DFT results

When the antifluorite dimagnesium germanide (111) surface (11.0 Å film) is calculated with PBEsol, the surface energy γ is 0.64 J m-2.

When the HfZrTiN₃ (010) surface (space group Imm2, no. 44) (4.5 Å film) is calculated with PBE, the surface energy γ is 1.38 J m-2.

When the Zn₃SO₂ (110) surface (space group Cmc2₁, no. 36) (5.2 Å film) is calculated with PW91 (remark: doubtful: it includes the strain energy of another functional's geometry), the surface energy γ is 0.68 J m-2.

We ran rev-vdW-DF2 on the MnP-type platinum monosilicide (001) surface (8.9 Å film) (remark: doubtful: it includes the strain energy of another functional's geometry) and found that its surface energy γ is 1.73 J m-2.

We ran PBEsol on the (001) surface of Au (space group Fm-3m) (4.2 Å film) and found that its surface energy γ is 1.20 J m-2. In the lab, Au (Fm-3m) shows a mean surface energy of 1.4 J/m² (solid-vapor).

When the (100) surface of CaCo2P2 (space group I4/mmm) (3.8 Å film) is calculated with CHGNet 0.3.0 (machine-learned potential), the surface energy γ is 0.94 J m-2.

When the BaBiO₂Br (100) surface (space group I4mm, no. 107) (8.1 Å film) is calculated with MACE-MPA-0+D3(BJ) (machine-learned potential), the surface energy γ is 0.68 J m-2.

We ran r²SCAN+rVV10 on the (100) surface of VNbO4 (space group Imm2) (8.0 Å film) (remark: doubtful: it includes the strain energy of another functional's geometry) and found that its surface energy γ is 0.66 J m-2.

When the CoCuSn₂ (11-20) surface (space group P-3m1, no. 164) (4.0 Å film) is calculated with PBEsol, the surface energy γ is 1.25 J m-2.

We ran PET-OMat-S (machine-learned potential) on the AlInO₃ (11-20) surface (space group R3c, no. 161) (7.7 Å film) and found that its surface energy γ is 1.16 J m-2.

We ran PBE on the (111) surface of Sr2FeH6 (space group Fm-3m) (8.6 Å film) (remark: doubtful) and found that its surface energy γ is 0.48 J m-2.

When the Na₂ZnSnO₄ (010) surface (space group C2/m, no. 12) (4.7 Å film) is calculated with PBEsol+D3 (remark: doubtful: it includes the strain energy of another functional's geometry), the surface energy γ is 1.82 J m-2.

We ran MACE-MPA-0 (machine-learned potential) on the FeNiZnSn (110) surface (space group P4mm, no. 99) (6.4 Å film) and found that its surface energy γ is 0.73 J m-2.

We ran PBE on the CuPt-ordered Ga₂PAs (11-20) surface (8.0 Å film) and found that its surface energy γ is 0.64 J m-2.

We ran MACE-MPA-0 (machine-learned potential) on the NbRu₂Al (110) surface (space group Fm-3m, no. 225) (6.5 Å film) and found that its surface energy γ is 2.34 J m-2.

We ran PBEsol on the (10-10) surface of Mg2PtSi (space group P63/mmc) (7.4 Å film) and found that its surface energy γ is 1.56 J m-2.

We ran MEAM (force field) on the hexagonal close-packed nickel (0001) surface (4.1 Å film) and found that its surface energy γ is 1.60 J m-2. In experiments on Ni (Fm-3m), the mean surface energy is 2.28 J/m² (solid-vapor surface).

When the wurtzite indium mononitride (11-20) surface (9.0 Å film) is calculated with PBEsol (remark: doubtful: it includes the strain energy of another functional's geometry), the surface energy γ is 1.40 J m-2.

When the Ta₂VW₃ (010) surface (space group Cmmm, no. 65) (6.8 Å film) is calculated with PBEsol, the surface energy γ is 3.15 J m-2.

We ran PBE on the o-hafnium(IV) oxide (100) surface (space group Pca2₁, no. 29) (5.2 Å film) (remark: doubtful: it includes the strain energy of another functional's geometry) and found that its surface energy γ is 1.28 J m-2.

When the In₃AsSb₂ (100) surface (space group I-4m2, no. 119) (4.5 Å film) is calculated with WC (remark: doubtful: it includes the strain energy of another functional's geometry), the surface energy γ is 0.38 J m-2.

We ran PET-OMat-S+D3(BJ) (machine-learned potential) on the InGaSb₂ (11-20) surface (space group P3m1, no. 156) (6.8 Å film) and found that its surface energy γ is 0.53 J m-2.

We ran PBE on the (100) surface of ZnO (space group P42/mnm) (8.3 Å film) (remark: doubtful: it includes the strain energy of another functional's geometry) and found that its surface energy γ is 0.61 J m-2.

When the (10-10) surface of AuAgSn2 (space group P-3m1) (7.4 Å film) is calculated with PET-MAD-S 1.6 (machine-learned potential), the surface energy γ is 0.67 J m-2.